First-principles data

According to vdW-DF-cx, the (010) surface of Ag4Al3 in Cm (5.9 Å film) has a calculated band gap Eg of 0.00 eV.
According to HSE06, the (11-20) face of PtSrBaSi in R3m (6.4 Å slab) has a calculated band gap Eg of 0.00 eV.
At the MS1 level, PtPd8CuFe in Cm shows a calculated band gap Eg of 0.00 eV.
According to HSEsol, TiV3 in Cmcm has a calculated band gap Eg of 0.00 eV.
At the PBEsol level, the (11-20) face of CrMo2VN4 in P-6m2 (4.1 Å slab) shows a calculated band gap Eg of 0.00 eV.
In experiments on Sc2S3 (Fddd), the band gap is 2.8 eV. According to WC, Sc2S3 (scandium(III) sulfide) in C2/c has a calculated band gap Eg of 0.91 eV.
At the vdW-DF-cx level, the (110) face of RuTaLiSi in F-43m (6.4 Å slab) shows a calculated band gap Eg of 0.00 eV.
According to HSE06, Ag5ScY4 in P4/mmm has a calculated band gap Eg of 0.00 eV.
According to PBEsol+D3(BJ), the (11-20) face of HgCd2S3 in P3m1 (8.3 Å slab) has a calculated band gap Eg of 1.52 eV.
According to r2SCAN, the (11-20) face of NiLaSb in P63/mmc (8.7 Å slab) has a calculated band gap Eg of 0.24 eV.
At the HISS+SOC level, the (100) face of ScLaP in I4/mmm (8.3 Å slab) shows a calculated band gap Eg of 0.00 eV.
At the HISS level, LaZn4 in Cmcm shows a calculated band gap Eg of 0.00 eV.